With HSE06, we obtain for B8CuDy2O16 in P21/c (remark: 4f moments left out) a sizes of the largest moments within atomic spheres (Cu) of 0.78 μB.
Calculations on brownmillerite-type Ca2Co2O5 in Pbcm with HSE06 yield a sizes of the largest moments within atomic spheres (Co) of 2.84 μB and a sizes of the largest moments within atomic spheres (O) of 0.28 μB.
Calculations on V2O(PO4)2 in Pnma with HSE06 yield a sizes of the largest moments within atomic spheres (V) of 0.84 μB.
With HSE06, we obtain for Al9CrO12(BO3)2 in P1 a sizes of the largest moments within atomic spheres (Cr) of 2.42 μB.
With HSE06, we obtain for C30H16CuN6O2 in P-1 a sizes of the largest moments within atomic spheres (Cu) of 0.71 μB.
With HSE06, we obtain for Fe4MgO36P12 in P1 a sizes of the largest moments within atomic spheres (Fe) of 4.14 μB.
With HSE06, we obtain for Sr2OsO5 in Pnma a sizes of the largest moments within atomic spheres (Os) of 0.80 μB and a sizes of the largest moments within atomic spheres (O) of 0.23 μB.
With HSE06, we obtain for Br2Cl5Mn2Tl3 in I4/mmm a sizes of the largest moments within atomic spheres (Mn) of 4.43 μB.